{"formula": "KCa2Ta3O10", "sg": "P21", "xc": "hybrid DFT (HSE06)", "calculated band gap [eV]": 4.19}
{"formula": "sodium copper niobium oxide Na3CuNb4O12", "sg": "P-1, triclinic", "xc": "hybrid DFT (HSE06)", "calculated band gap [eV]": 2.92}
{"formula": "pertechnetyl fluoride", "sg": "P2_1/c, monoclinic", "xc": "hybrid DFT (HSE06)", "calculated band gap [eV]": 3.88}
{"formula": "lead indium telluride PbIn4Te3", "sg": "I4/mcm, tetragonal", "xc": "hybrid DFT (HSE06)", "calculated band gap [eV]": 0.00}
{"formula": "cesium cadmium aluminum telluride CsCd4Al5Te12", "sg": "P1, triclinic", "xc": "HSE06+D3", "calculated band gap [eV]": 2.74}
{"formula": "BO3Rh", "sg": "R-3c, rhombohedral", "xc": "hybrid DFT (HSE06)", "calculated band gap [eV]": 3.20}
{"formula": "Al2AuHf3PdPtSb", "sg": "P3m1, trigonal", "xc": "r2SCANh", "calculated band gap [eV]": 0.84}
{"formula": "IrOsSbTeS2", "sg": "P21", "xc": "hybrid DFT (HSE06)", "calculated band gap [eV]": 1.22}